Calculations on BaAgAu$_2$Ga$_2$ in No. 164 with r2SCAN meta-GGA yield a field gradient Vzz (Au) of 7.77 ×10²¹ V/m², a field gradient's asymmetry (Au) of 0.00, a quadrupole coupling size (Au) of 103 MHz and a highest NQR line (Au) of 51.4 MHz.
Calculations on MgAu$_2$Zn$_4$ in No. 166 with r2SCAN meta-GGA yield a field gradient Vzz (Au) of 9.47 ×10²¹ V/m² and a field gradient's asymmetry (Au) of 0.00.